HSE06, as a correction to r²SCAN+rVV10 gives chalcopyrite AgGaTe2 (110) an ionisation energy by HSE06 of 5.35 eV and an electron affinity by HSE06 of 3.96 eV.
HSE06, as a correction to r²SCAN+U+rVV10 predicts that ZnMnO3 (0001) (R-3) has an ionisation energy by HSE06 of 7.23 eV and an electron affinity by HSE06 at the most stable face of 3.91 eV.
HSE06, as a correction to r²SCAN+rVV10 gives CsSmCdSe3 (010) (Cmcm) (remark: 4f levels left out) an ionisation energy by HSE06 of 3.72 eV and an electron affinity by HSE06 of 0.68 eV.
HSE06, as a correction to r²SCAN+rVV10 gives Ba4Bi2O (100) (I4mm) (atoms: as cut) an ionisation energy by HSE06 of 3.33 eV and an electron affinity by HSE06 of 2.26 eV.
HSE06, as a correction to r²SCAN+rVV10 gives the (110) surface of zinc-blende GaN (F-43m) an ionisation energy by HSE06 of 6.51 eV and an electron affinity by HSE06 at the most stable face of 3.46 eV. As measured, GaN (P63mc) has an ionisation energy of 7.5 eV (p-type; sum of electron affinity and band gap) and an electron affinity of 4.1 eV.
HSE06, as a correction to r²SCAN+rVV10 gives Li2HfO3 (110) (C2/c) (remark: from the mean of two faces 1.1 eV apart) an ionisation energy by HSE06 of 6.82 eV and an electron affinity by HSE06 at the most stable face of 0.83 eV.
HSE06, as a correction to r²SCAN+rVV10 gives K3BiO4 (01-1) (P-1) (remark: about 0.6 eV more on a face of like energy) an ionisation energy by HSE06 of 4.88 eV and an electron affinity by HSE06 of 1.94 eV.
HSE06, as a correction to r²SCAN gives weberite-type Dy3TaO7 (011) (C2221) (remark: 4f levels left out) an ionisation energy by HSE06 of 7.24 eV and an electron affinity by HSE06 of 2.13 eV.
HSE06, as a correction to r²SCAN+rVV10 gives the (310) surface of MnCr2O4 (Fd-3m) an ionisation energy by HSE06 of 5.87 eV and an electron affinity by HSE06 of 2.06 eV.
HSE06, as a correction to r²SCAN+rVV10 predicts that NaLi2AsO4 (010) (Pmn21) has an ionisation energy by HSE06 of 7.61 eV and an electron affinity by HSE06 of 1.42 eV.
HSE06, as a correction to r²SCAN+rVV10 gives ZnZrNb2O8 (101) (P2) (remark: a learned potential puts a cut that couldn't be used 0.21 J/m² lower) an ionisation energy by HSE06 of 8.49 eV and an electron affinity by HSE06 of 3.64 eV.
HSE06, as a correction to r²SCAN+rVV10 predicts that CsAlO2 (111) (Fd-3m) (remark: from the mean of two faces 1.7 eV apart; about 0.6 eV less on a face of like energy) has an ionisation energy by HSE06 of 5.30 eV and an electron affinity by HSE06 at the most stable face of -1.05 eV.
HSE06, as a correction to r²SCAN+U+rVV10 predicts that the (100) surface of murdochite-type Ni6MnO8 (Fm-3m) has an ionisation energy by HSE06 of 6.40 eV and an electron affinity by HSE06 at the most stable face of 3.01 eV.
HSE06, as a correction to r²SCAN+U+rVV10 gives α-MnMoO4 (110) (C2/m) (against: GaAs) an ionisation energy by HSE06 of 6.37 eV and an electron affinity by HSE06 of 2.94 eV.
HSE06, as a correction to r²SCAN+rVV10 predicts that chalcopyrite CuGaTe2 (110) (I-42d) (against: TiO2) has an ionisation energy by HSE06 of 5.14 eV and an electron affinity by HSE06 of 3.75 eV.
HSE06, as a correction to r²SCAN+rVV10 gives Cd3BeSe4 (110) (P-43m) an ionisation energy by HSE06 of 6.33 eV and an electron affinity by HSE06 at the most stable face of 4.11 eV.